Cl replacing S (Cl_S) (site 3 of 5) in monoclinic TaMo3S5Se3 [Pm] (20% Cl) was studied in r2SCAN+rVV10 (remark: doubtful: the average over energy may be far from the value at the Fermi level itself, and can even change the other way), where its DOS near E_F (about ±0.4 eV) equals 0.018 states/eV per atom.